According to PBEsol on HSE06 geometries, Ga-site Pt in wurtzite GaN in P6₃mc, hexagonal (charge +1, spin 1, about Cs symmetry, nucleus: Ga with 4 N at 1.93 to 1.99 Å, 3.16 Å from the atom with the most spin, mean of 2 alike) (remark: the ground state is unsure) has an e²qQ/h for ⁶⁹Ga of 16.9 MHz and a Voronoi spin population of the atom of 0.001 electrons.